- gas-phase ion-pair formation e⁻ + ZrMeCl2 → ZrMeCl⁺ + Cl⁻ + e⁻: CCSD(T)//ωB97X-D3(BJ) (remark: not checked against measurements) thermochemical threshold energy at 0 K 8.57 eV
- the gas-phase dissociative ionization e⁻ + C2H3F → CHF=CH + H⁺ + 2 e⁻, parent molecule: fluoroethylene: ωB97M-V//ωB97X-D3(BJ) thermochemical threshold energy at 0 K 18.36 eV
- electron-attachment-induced fragmentation of vapor-phase GeBrI<sub>2</sub> into GeBrI⁻ and neutral I: r²SCAN-D4//ωB97X-D3(BJ) (remark: not checked against measurements) thermochemical threshold energy at 0 K -0.66 eV
- gas-phase dissociative ionization e⁻ + AlMeBr2 → AlMeBr + Br⁺ + 2 e⁻: PBE0-D3(BJ)//ωB97X-D3(BJ) (remark: not checked against measurements) thermochemical threshold energy at 0 K 16.02 eV
- gas-phase dissociative ionization e⁻ + MoCpCl2 → MoCpCl⁺ + Cl + 2 e⁻: B2GP-PLYP-D3(BJ)//ωB97X-D3(BJ) (remark: not checked against measurements) thermochemical threshold energy at 0 K 10.37 eV
- gas-phase ion-pair formation e⁻ + EtCOOH → CH3CH2CO2⁺ (rearranged) + H⁻ + e⁻, parent molecule: propionic acid: r²SCAN-D4//ωB97X-D3(BJ) (remark: not checked against measurements) thermochemical threshold energy at 0 K 11.02 eV
- the gas-phase dissociative electron attachment e⁻ + Ni(dmap)2 → Ni(dmap) + dmap⁻, dmap: 1-dimethylamino-2-propoxo: ωB97M-V//ωB97X-D3(BJ) (remark: not checked against measurements) thermochemical threshold energy at 0 K 2.71 eV
- the gas-phase dissociative ionization e⁻ + GaMe2(OMe) → GaMe2⁺ + OCH3 + 2 e⁻: ωB97M-V//ωB97X-D3(BJ) (remark: not checked against measurements) thermochemical threshold energy at 0 K 9.91 eV
- gas-phase dissociative electron attachment e⁻ + Si(CH2SiMe3)Cl3 → SiCl3⁻ + CH2SiMe3: B2GP-PLYP-D3(BJ)//ωB97X-D3(BJ) (remark: not checked against measurements) thermochemical threshold energy at 0 K 1.19 eV
- gas-phase dissociative electron attachment e⁻ + Hf(SiMe3)Cl3 → Hf(SiMe3)Cl2⁻ + Cl: ωB97M-V//ωB97X-D3(BJ) (remark: not checked against measurements; a ground state's spin is unsure) thermochemical threshold energy at 0 K 4.39 eV
- reaction CH<sub>2</sub>I<sub>2</sub>(g) + e⁻ → CHI<sub>2</sub>(g) + H⁻(g): ωB97M-V//ωB97X-D3(BJ) (remark: not checked against measurements) thermochemical threshold energy at 0 K 3.34 eV
- gas-phase electron-impact dissociative ionization AlCl2(PH3) + e⁻ → Cl⁺ + AlCl(PH3) + 2e⁻: r²SCAN-D4//ωB97X-D3(BJ) (remark: not checked against measurements) thermochemical threshold energy at 0 K 16.82 eV